Compound, Case, Method, Remark, ¹¹⁵In quadrupolar coupling constant C_Q [MHz], Quadrupolar asymmetry parameter η_Q
amorphous InGaZnO4, "In atom (bonded to 6 O; 2.63 Å from the defect) at interstitial H (charge +1; as a hydroxyl; nearest metals Zn at 2.5 Å, Zn at 2.5 Å, In at 2.6 Å, In at 2.8 Å and In at 3.1 Å)", r²SCAN, "such values missed their lab check, which had only other elements; a learned potential made the glass; includes a lasting rearrangement of the glass", 268, 0.58